Simulation summary

When a periodically ordered alloy containing 1 Cd_Cu per 16 Cu lattice sites in Cu in Fm-3m (neutral Cu15Cd cell of space group Im-3m, uniaxial tension along [110], other stress components relaxed) is calculated with r2SCAN (remark: not checked against measurements; earlier instabilities weren't tested), the ideal tensile strength (first peak of the true stress) is 4.33 GPa, the engineering tensile strain at the peak stress is 6.2 % and the change in the ideal tensile strength from the pure host's is -20.4 %.

When BeTe in F-43m (in tension along [111], other stresses relaxed) is calculated with PBEsol (remark: the same calculation in r2SCAN missed its lab check), the ideal tensile strength (first peak of the true stress) is 11.0 GPa.

When Sn substituting for Au at the Σ7 (321)[-111] symmetric tilt grain boundary in fcc Au (one Sn atom per 0.32 nm² of GB area, tension normal to the GB at 0 K, lateral lattice parameters fixed, 44-site bicrystal, minimum width 5.1 Å, GB spacing 12 Å) is calculated with RPBE (remark: not checked against measurements; usually a few % past an instability), the ideal tensile strength (the highest normal stress) is 5.5 GPa.